DFT results

Q: What does r2SCAN give for the lithium calcium titanium oxide Li₂CaTiO₄ (I4̄2m)?
A: The magnetic moment per atom is 0.00 μB/atom.

Task: estimate the r2SCAN with independent particles and r2SCAN's gap, at long wavelengths result for the barium gallium tin hydride BaGaSnH (P3m1).
Answer: zero-frequency birefringence at the independent-particle level 0.955 and index of refraction n(λ → ∞) at the independent-particle level 3.96

Q: What does r2SCAN give for Rb3Pb3BiO6 (R3)?
A: The ρ is 5.78 g/cm3, the energy above the convex hull of competing phases is 75 meV per atom and the cohesive energy (E_coh) is 3.63 eV/atom.

Q: What does r2SCAN give for the Pd-Ag-Pb compound PdAgPb₄ (I422)?
A: The ρ is 11.64 g/cm3, the energy above the convex hull of competing phases is 35 meV per atom, the cohesive energy (E_coh) is 3.13 eV/atom and the density of states at the Fermi level is 0.40 per eV per atom.